Calculated properties

With optB88-vdW, we obtain for a neutral carbon monovacancy (VC) (site 1 of 2) in monoclinic ZrHf6C3N4 [C2/m] (42 atoms per supercell) a density of states within about 0.4 eV of the Fermi level of 0.231 states/eV per atom. With rev-vdW-DF2, we obtain for silver at the zirconium position (AgZr) in cubic ZrN (1 out of 27) a density of states within about 0.4 eV of the Fermi level of 0.291 states/eV per atom. Calculations on V3WB8 [P6/mmm] with r²SCAN yield a density of states within about 0.4 eV of the Fermi level of 0.400 states/eV per atom and an energy of mixing from VB2 and WB2 in the P6/mmm structure of -13.01 meV/atom. Calculations on a neutral platinum antisite on the gold site (PtAu) in monoclinic Au2Pt7Sr3 [C2/m] (36 atoms per supercell) with GGA-PBEsol (remark: doubtful: it relaxed to a cell whose proportions differ from the given one's by over 8%) yield a density of states within about 0.4 eV of the Fermi level of 0.537 states/eV per atom. With r2SCAN+SOC, we obtain for a neutral bismuth monovacancy (VBi) in trigonal Bi2Zr6Mg [P31m] (27 atoms per supercell) a density of states within about 0.4 eV of the Fermi level of 0.907 states/eV per atom. Calculations on silver at the gold position (AgAu) (next to 6 Bi and 2 Cu) in trigonal Bi3Sn3Cu4Au2 [P3m1] (1 out of 6) with r2SCAN+SOC yield a density of states within about 0.4 eV of the Fermi level of 0.389 states/eV per atom. Calculations on platinum at the palladium position (PtPd) in CoPdO2 delafossite (14.3% Pt-doped) with HSE yield a density of states within about 0.4 eV of the Fermi level of 0.082 states/eV per atom. With HISS, we obtain for hexagonal GaInFe6B [P-6] a density of states within about 0.4 eV of the Fermi level of 0.194 states/eV per atom, a spin polarisation near the Fermi level of -23.55 % and a largest spin moment on one atom of 2.987 μB. Calculations on monoclinic Ni5PdTe3Se5 [Cm] with GGA-PBEsol yield a density of states within about 0.4 eV of the Fermi level of 0.597 states/eV per atom and an energy of mixing from PdNi5Se8 and PdNi5Te8 in the F-43m structure of 10.11 meV/atom. Calculations on monoclinic Al5Ag4Ni [Pm] with GGA-PBEsol yield a density of states within about 0.4 eV of the Fermi level of 0.277 states/eV per atom. With HSE, we obtain for a neutral In vacancy in Y6In2NO [Fm-3m] (40-atom cell) a density of states within about 0.4 eV of the Fermi level of 0.491 states/eV per atom. Calculations on Al substituting for Mg in MgYZn [P31m] (1 in 9) with GGA-PBEsol yield a density of states within about 0.4 eV of the Fermi level of 0.703 states/eV per atom. Calculations on orthorhombic In2PtSc [Cmcm] with HISS yield a density of states within about 0.4 eV of the Fermi level of 0.310 states/eV per atom. With GGA-PBEsol, we obtain for aluminum at the nickel position (AlNi) (site 1 of 2) in hexagonal Ni2Ti [P63/mmc] (1 out of 24) a density of states within about 0.4 eV of the Fermi level of 1.309 states/eV per atom. With r²SCAN, we obtain for a neutral mercury monovacancy (VHg) in trigonal HgGeTe [P3m1] (27 atoms per supercell) a density of states within about 0.4 eV of the Fermi level of 0.113 states/eV per atom. Calculations on antimony at the tin position (SbSn) in tetragonal Sn2AlMgSr [I-4m2] (1 out of 10) with r2SCAN+SOC yield a density of states within about 0.4 eV of the Fermi level of 0.307 states/eV per atom. With HSE, we obtain for scandium at the copper position (ScCu) in auricupride (Cu3Au) (1 out of 24) a density of states within about 0.4 eV of the Fermi level of 0.252 states/eV per atom. With r²SCAN, we obtain for neutral carbon in an interstitial position (C_i) in orthorhombic Au3Ba2Si [Pmm2] (24 atoms per supercell) a density of states within about 0.4 eV of the Fermi level of 0.449 states/eV per atom. With optB86b-vdW, we obtain for zirconium at the titanium position (ZrTi) (site 2 of 3) in trigonal Al2WTi3C2 [P3m1] (1 out of 12) a density of states within about 0.4 eV of the Fermi level of 0.397 states/eV per atom. Calculations on monoclinic Al4NbTi [Pm] with GGA-PBEsol yield a density of states within about 0.4 eV of the Fermi level of 0.441 states/eV per atom. With r2SCAN+SOC, we obtain for NbW4 [I4/m] a density of states within about 0.4 eV of the Fermi level of 0.377 states/eV per atom. Calculations on Ta substituting for Mo in beta-MoGe2 [I4/mmm] (1 in 9) with BEEF-vdW yield a density of states within about 0.4 eV of the Fermi level of 0.286 states/eV per atom. Calculations on FeCo2Ni4 [R3m] with GGA-PBEsol yield a density of states within about 0.4 eV of the Fermi level of 1.163 states/eV per atom, a spin polarisation near the Fermi level of -56.60 % and a largest spin moment on one atom of 2.443 μB. With SG4, we obtain for a neutral Ge-on-Au antisite in ZrAuGe2 [P4/mmm] (32-atom cell) a density of states within about 0.4 eV of the Fermi level of 0.463 states/eV per atom.